DFT results

At the hybrid DFT (HSE06) level, TcMgO4F (#15) shows a calculated band gap E_g of 4.7 eV.
At the hybrid DFT (HSE06) level, AgLaBaTe3 (#63) shows a calculated band gap E_g of 1.6 eV.
At the hybrid DFT (HSE06) level, Al2GaV (#119) shows a calculated band gap E_g of 0.0 eV.
According to DD-r²SCANH with spin-orbit coupling, RaS (#63) has a calculated band gap E_g of 3.6 eV.
At the DFT (r2SCAN) level, Sc2Ru3Sn2 (I4/mmm) shows a calculated band gap E_g of 0.0 eV.
At the DFT (r2SCAN) level, BeCN2 (Pmma) shows a calculated band gap E_g of 2.1 eV.
According to DFT (r2SCAN), HfSrBaGeO6 (#216) has a calculated band gap E_g of 5.0 eV.
As measured, Ga2CuO4 (amorphous) has an optical gap of 3.59 eV (film, as-deposited by RF sputtering, not crystallized, Tauc plot). According to r²SCAN+U+rVV10, Ga2CuO4 (#11) has a calculated band gap E_g of 1.8 eV.
At the evGW0 level, LaScS3 (Pnma) shows a calculated band gap E_g of 3.8 eV.
According to hybrid DFT (HSE06), La7MgMn4Fe3O24 (R3) has a calculated band gap E_g of 3.3 eV.
According to hybrid DFT (HSE06), BaB5C2N2H3 (Cmc21) has a calculated band gap E_g of 2.3 eV.
At the r²SCAN+rVV10 level, CsSc4O2N3 (P63/mmc) shows a calculated band gap E_g of 1.1 eV.
According to DD-RSH-CAM with spin-orbit coupling, Y3BiO6 (P-1) has a calculated band gap E_g of 5.3 eV.
According to hybrid DFT (HSE06), NaB4N4H (#14) has a calculated band gap E_g of 4.5 eV.
At the hybrid DFT (HSE06) level, orthorhombic antiperovskite Ca3PN shows a calculated band gap E_g of 2.1 eV.
At the DFT (r2SCAN) level, Mg2NiRhAs2 (Pmn21) shows a calculated band gap E_g of 0.0 eV.
According to hybrid DFT (HSE06), Al4InNa3K2Rb6F24 (#8) has a calculated band gap E_g of 6.3 eV.
According to hybrid DFT (HSE06), Bi4CaO9 (#13) has a calculated band gap E_g of 2.2 eV.
Measurements on V2O5 (Pmmn) find a band gap of 2.1 eV. According to hybrid DFT (HSE06), V2O5 (I4/m) has a calculated band gap E_g of 3.6 eV.
At the hybrid DFT (HSE06) level, Ga13SbAs7P7 (#146) shows a calculated band gap E_g of 0.6 eV.
At the hybrid DFT (HSE06) level, Cs2NiTeS2 (P21/m) shows a calculated band gap E_g of 2.1 eV.
According to hybrid DFT (HSE06), H4Si3O4 (#14) has a calculated band gap E_g of 7.5 eV.
According to hybrid DFT (HSE06), BeCdTe2 (#29) has a calculated band gap E_g of 2.7 eV.
According to hybrid DFT (HSE06), V5La4Pb8S22 (#2) has a calculated band gap E_g of 1.3 eV.